Calculated properties

According to r²SCAN, tetragonal Rh4AlHf5 in P4/mmm (at a pressure of 6 GPa) has an a of 3.314 Å, a lattice parameter c of 15.31 Å, a density ρ of 13.15 g/cm3, a mean nearest-neighbour (NN) spacing of 2.786 Å, a smallest first-neighbour distance of aluminum of 2.839 Å and a longest center-to-vertex distance in the Al coordination polyhedron of 3.314 Å. According to r²SCAN, rhombohedral CuIrMg2O6 in R3 has an a of 5.088 Å, a lattice parameter c of 13.59 Å, a density ρ of 6.543 g/cm3 and a mean nearest-neighbour (NN) spacing of 1.964 Å. At the HSE06+D3 level, GeCl3F3Si in C2/m (at 2 GPa) shows an a of 12.65 Å, a b lattice parameter of 9.197 Å, a lattice parameter c of 5.781 Å, a density ρ of 2.612 g/cm3, a mean nearest-neighbour (NN) spacing of 1.856 Å and a smallest first-neighbour distance of silicon of 1.996 Å. According to GGA-PBEsol, cubic uranium trialuminide (UAl3) in Pm-3m (remark: not the ground state) has an a of 4.218 Å, a density ρ of 7.057 g/cm3, a mean nearest-neighbour (NN) spacing of 2.983 Å, a smallest first-neighbour distance of uranium of 2.983 Å and a longest center-to-vertex distance in the U coordination polyhedron of 2.983 Å. Experimentally, it has a = 4.254 Å (ordered Cu3Au type) and a density of 6.8 g/cm³ (AuCu3 type, X-ray density). At the r²SCAN level, Cu2CdSnS4 in Fmm2 shows an a of 7.896 Å, a b lattice parameter of 7.902 Å, a lattice parameter c of 10.88 Å, a density ρ of 4.761 g/cm3 and a mean nearest-neighbour (NN) spacing of 2.356 Å. As measured, Cu2CdSnS4 (tetragonal, I-42m) has a density of 4.75 g/cm³. According to HSE, Pb2SnO4 in I4/mmm (at 3 GPa) has an a of 4.042 Å, a lattice parameter c of 12.68 Å, a density ρ of 9.569 g/cm3, a mean nearest-neighbour (NN) spacing of 2.133 Å and an average distance from the Pb site to the atoms in its nearest-neighbour shell of 2.370 Å. At the r²SCAN level, CdZn4SeTe4 in Cm shows an a of 7.479 Å, a b lattice parameter of 4.320 Å, a lattice parameter c of 17.89 Å, a density ρ of 5.587 g/cm3, a mean nearest-neighbour (NN) spacing of 2.610 Å and a β (conventional cell) of 97.97 deg. According to r²SCAN, HfTi3O8 in C2/m has an a of 9.285 Å, a b lattice parameter of 6.059 Å, a lattice parameter c of 4.660 Å, a density ρ of 5.701 g/cm3, a mean nearest-neighbour (NN) spacing of 1.966 Å and a β (conventional cell) of 90.40 deg.